Simulation summary

4H-BaRuO3 (No. 194)
functional: HSE
mdh*: 6.1 m_0
valence-band effective DOS at 300 K: 3.8e+20 cm⁻³

La3Mg2Ag3In (No. 38)
functional: r²SCAN
ρλ figure of merit along the worst transport axis: 27.4 ×10⁻¹⁶ Ω m²

CdPd2PtO6 (No. 65)
functional: r²SCAN
formation energy: -0.77 eV/atom

ZnPuF5 (C2/c)
functional: r2SCAN+U
minimum Zn–F interatomic distance: 1.96 angstrom
minimum Pu–F interatomic distance: 2.24 angstrom